{"compound": "Rb3V3O6(BO3)2", "space_group": "P31m", "method": "r2SCAN", "calculated density [g cm⁻³]": 3.79, "cohesive energy E_c [eV per atom]": 5.59}
{"compound": "KGeSiH", "space_group": "P-3m1", "method": "r2SCAN", "calculated density [g cm⁻³]": 2.85, "energy above the lowest-energy combination of other phases [meV per atom]": 0, "cohesive energy E_c [eV per atom]": 3.12}
{"compound": "chalcopyrite MnGeAs2", "method": "r2SCAN", "calculated density [g cm⁻³]": 4.91, "energy above the lowest-energy combination of other phases [meV per atom]": 62, "cohesive energy E_c [eV per atom]": 3.40}
{"compound": "Zr3Os", "space_group": "#225", "method": "PBE", "calculated density [g cm⁻³]": 9.88, "energy above the lowest-energy combination of other phases [meV per atom]": 132, "cohesive energy E_c [eV per atom]": 6.90, "DOS(E_F) [per eV per atom]": 1.38}
{"compound": "KNaAl2Te4", "space_group": "#82", "method": "r2SCAN+rVV10", "calculated density [g cm⁻³]": 3.84, "energy above the lowest-energy combination of other phases [meV per atom]": 40, "cohesive energy E_c [eV per atom]": 3.29}
{"compound": "Ce2ThO6", "space_group": "#71", "method": "r2SCAN", "calculated density [g cm⁻³]": 8.12, "energy above the lowest-energy combination of other phases [meV per atom]": 7, "cohesive energy E_c [eV per atom]": 7.31}
{"compound": "La2Ti3O9", "space_group": "P-3c1", "method": "r2SCAN", "calculated density [g cm⁻³]": 5.38, "energy above the lowest-energy combination of other phases [meV per atom]": 44, "cohesive energy E_c [eV per atom]": 6.92}
{"compound": "Pd2GaAl2", "space_group": "#164", "method": "PBEsol", "calculated density [g cm⁻³]": 7.06, "DOS(E_F) [per eV per atom]": 0.24}